At the a fit to the RPA's screening (on r2SCAN's bands) level, HfIn$_2$ZnN$_4$ [Pmn2$_1$] shows an inverse range of the screening of 1.37 Å⁻¹.
At the a fit to the RPA's screening (on r2SCAN's bands) level, GaSi4As [P212121] shows an inverse range of the screening of 1.19 Å⁻¹.
According to a fit to the RPA's screening (on r2SCAN's bands), ThRu4Sb12 [Im-3] has an inverse range of the screening of 1.32 Å⁻¹.
At the a fit to the RPA's screening (on r2SCAN's bands) level, TiHfZn$_2$N$_4$ [Pc] shows an inverse range of the screening of 1.40 Å⁻¹.
At the a fit to the RPA's screening (on r2SCAN's bands) level, SnB$_4$S$_7$ [Pmn2$_1$] shows an inverse range of the screening of 1.33 Å⁻¹.
At the a fit to the RPA's screening (on r2SCAN's bands) level, Na$_2$SbBr$_5$ [C2] shows an inverse range of the screening of 1.10 Å⁻¹.
At the a fit to the RPA's screening (on r2SCAN's bands) level, SnBeO$_3$ [Cmcm] shows an inverse range of the screening of 1.44 Å⁻¹.
According to a fit to the RPA's screening (on r2SCAN's bands), Be$_3$MgSe$_4$ [P-43m] has an inverse range of the screening of 1.23 Å⁻¹.
At the a fit to the RPA's screening (on r2SCAN's bands) level, Hf$_4$Zn$_4$Cd$_2$Ba$_7$O$_{21}$ [C2/m] shows an inverse range of the screening of 1.37 Å⁻¹.
According to a fit to the RPA's screening (on r2SCAN's bands), wurtsalt ZnZrN2 [P3m1] has an inverse range of the screening of 1.43 Å⁻¹.
According to a fit to the RPA's screening (on r2SCAN's bands), Cs2TeSeS [Cc] has an inverse range of the screening of 1.14 Å⁻¹.
At the a fit to the RPA's screening (on r2SCAN's bands) level, VTcTe [F-43m] shows an inverse range of the screening of 1.45 Å⁻¹.
According to a fit to the RPA's screening (on r2SCAN's bands), Ga2GeSbAs [Imm2] has an inverse range of the screening of 1.17 Å⁻¹.
According to a fit to the RPA's screening (on r2SCAN's bands), BiRbO$_2$ [C2/c] has an inverse range of the screening of 1.27 Å⁻¹.
At the a fit to the RPA's screening (on r2SCAN's bands) level, GaBe$_2$CuSe$_4$ [I-4] shows an inverse range of the screening of 1.26 Å⁻¹.
According to a fit to the RPA's screening (on r2SCAN's bands), Al$_2$BeSiN$_4$ [Pc] has an inverse range of the screening of 1.44 Å⁻¹.